Calculated properties

amorphous Al2O3 film surface with an areal OH density of 7.2/nm², reaction [CH3S]* + MoCl5 → Cl* + [CH3S]MoCl4 at a full inhibitor layer of methanethiol (bound by MeSH + OH* → CH3S* + H2O; 4.5 per nm²), 1.11 nm² cell, gas at 10 Pa by transition-state theory on rev-vdW-DF2//r²SCAN+rVV10 (remark: not checked against measurements; from a constrained structure, not a true saddle; one patch of a glass that a learned potential made; the adsorbed product is only the whole precursor, with a bridging ligand; the products lie above the transition state; the slab has a lower form; with estimated vibrations) => log10 of the net rate per site in s⁻¹, ignoring competing reactions (250 °C) 4.1, log10 of the net rate per site in s⁻¹, ignoring competing reactions (400 °C) 4.1, log10 of the net rate per site in s⁻¹, ignoring competing reactions (550 °C) 3.7
model of the native oxide film on cobalt, wurtzite CoO(0001) with bridging OH at a surface density of 5.7 nm⁻², reaction MoCl5 → MoCl4* + Cl* at a full inhibitor layer of butanethiol (bound by BuSH + OH* → C4H9S* + H2O; 5.7 per nm²), 1.40 nm² cell, gas at 10 Pa by transition-state theory on rev-vdW-DF2//r²SCAN+rVV10 (remark: not checked against measurements; a higher saddle may lie on the way; a surface atom is drawn up, over an unknown barrier; from a constrained structure, not a true saddle; its electronic state is in doubt; other bonds change too; the product can fall back, so it assumes a further step that takes 1 s; the top may be a constrained point on the way into the layer; this method nearly closes the oxide's gap; with estimated vibrations) => log10 of the net rate per site in s⁻¹, ignoring competing reactions (250 °C) -15.7, log10 of the net rate per site in s⁻¹, ignoring competing reactions (400 °C) -12.2, log10 of the net rate per site in s⁻¹, ignoring competing reactions (550 °C) -11.2
β-Si3N4(0001) with 6.0 OH/nm² and 6.0 NH/nm², reaction N-H* + Mo(C6H6)2 → N-Mo(C6H6)(C6H6·H)*, 1.50 nm² cell, gas at 10 Pa by transition-state theory on HSE06-D3(BJ)//r²SCAN+rVV10 (remark: r2SCAN+rVV10 missed its lab check on sticking probabilities; a higher saddle may lie on the way; a lower path may exist; a structure isn't fully relaxed; from a constrained structure, not a true saddle; its electronic state is in doubt; the path runs on past a lower product; the path was followed in a higher electronic state; the product can fall back, so it assumes a further step that takes 1 s; the saddle may be that of another motion; the slab has a lower form; with estimated vibrations) => log10 of the net rate per site in s⁻¹, ignoring competing reactions (150 °C) -33.9, log10 of the net rate per site in s⁻¹, ignoring competing reactions (250 °C) -30.1, log10 of the net rate per site in s⁻¹, ignoring competing reactions (350 °C) -27.4, log10 of the net rate per site in s⁻¹, ignoring competing reactions (450 °C) -25.5
TiC(100) (clean surface), reaction MoO2Cl2 → MoO2Cl* + Cl*, 1.21 nm² cell, gas at 10 Pa by transition-state theory on optB88-vdW//r²SCAN+rVV10 (remark: r2SCAN+rVV10 missed its lab check on sticking probabilities; the product can fall back, so it assumes a further step that takes 1 s; the saddle may be that of another motion) => log10 of the net rate per site in s⁻¹, ignoring competing reactions (150 °C) -9.3, log10 of the net rate per site in s⁻¹, ignoring competing reactions (250 °C) -7.2, log10 of the net rate per site in s⁻¹, ignoring competing reactions (350 °C) -5.8, log10 of the net rate per site in s⁻¹, ignoring competing reactions (450 °C) -4.8
hydroxylated m-ZrO2(-111), bridging OH coverage 4.5 nm⁻², reaction O-[C4H12NSi]* + Hf(NMe2)4 → O-Hf(NMe2)3* + [C4H12NSi]NMe2* (Hf(NMe2)4 = tetrakis(dimethylamido)hafnium) at a full inhibitor layer of bis(dimethylamino)dimethylsilane (bound by SiMe2(NMe2)2 + H* → SiC4H12N* + C2H7N; 2.3 per nm²), less one molecule per cell,, 1.33 nm² cell, gas at 10 Pa by transition-state theory on optB88-vdW//r²SCAN+rVV10 (remark: not checked against measurements; an unconfirmed saddle; the product can fall back, so it assumes a further step that takes 1 s; with estimated vibrations) => log10 of the net rate per site in s⁻¹, ignoring competing reactions (150 °C) -30.8, log10 of the net rate per site in s⁻¹, ignoring competing reactions (250 °C) -25.5, log10 of the net rate per site in s⁻¹, ignoring competing reactions (350 °C) -23.6
amorphous SiO2 film surface with an areal OH density of 4.1/nm², reaction PH2(tBu) → C4H10P* + H* (by P-H scission, with the H going to the surface's O, opening one of the surface's Si-O bonds; PH2(tBu) = (tert-butyl)phosphine), 1.45 nm² cell, gas at 10 Pa by transition-state theory on rev-vdW-DF2//r²SCAN+rVV10 (remark: this method missed its lab check on sticking probabilities; a lower path may exist; one patch of a glass that a learned potential made; the product can fall back, so it assumes a further step that takes 1 s; the slab has a lower form; with estimated vibrations) => log10 of the net rate per site in s⁻¹, ignoring competing reactions (150 °C) -21.6, log10 of the net rate per site in s⁻¹, ignoring competing reactions (250 °C) -20.1, log10 of the net rate per site in s⁻¹, ignoring competing reactions (350 °C) -19.2, log10 of the net rate per site in s⁻¹, ignoring competing reactions (450 °C) -18.5
hydrogen-terminated silicon (110) surface with one H atom on each topmost Si, reaction Si-H* + SiHCl3 → Si-SiHCl2* + HCl, 1.25 nm² cell, gas at 10 Pa by transition-state theory on r²SCAN+rVV10 (remark: this method missed its lab check on sticking probabilities; with estimated vibrations) => log10 of the net rate per site in s⁻¹, ignoring competing reactions (150 °C) -27.1, log10 of the net rate per site in s⁻¹, ignoring competing reactions (250 °C) -21.9, log10 of the net rate per site in s⁻¹, ignoring competing reactions (350 °C) -18.4, log10 of the net rate per site in s⁻¹, ignoring competing reactions (450 °C) -15.8
bare Ru(0001), reaction MoO2Cl2 → MoO2Cl* + Cl* at a full inhibitor layer of aniline (bound by aniline → C6H6N* + ½ H2; 1.9 per nm²), less one molecule per cell,, 1.57 nm² cell, gas at 10 Pa by transition-state theory on rev-vdW-DF2//r²SCAN+rVV10 (remark: not checked against measurements; an upper limit; with estimated vibrations) => log10 of the net rate per site in s⁻¹, ignoring competing reactions (250 °C) 4.2, log10 of the net rate per site in s⁻¹, ignoring competing reactions (400 °C) 4.2, log10 of the net rate per site in s⁻¹, ignoring competing reactions (550 °C) 4.1